DFT results

interstitial C at the coincidence interface of Al-terminated θ-CuAl2(001) with TiN(001), 0.72 nm² of interface per solute atom, surface cell ratio 1:4, relative rotation 0°, residual TiN strain 0.3% / 0.3% by DFT (PBEsol) (remark: not checked against measurements; an idealized interface, with no sites tried inside the TiN) → segregation energy from an interstitial site in bulk CuAl2 (negative if bound) (most stable site) -0.09 eV